First-principles data

[DFT-r2SCAN] ordered Sn₀.₄Si₀.₆ (Imm2), sheared by +2.25% between the [100] and [001] axes: density of states within about 0.2 eV of the Fermi level = 0.050 states/eV per atom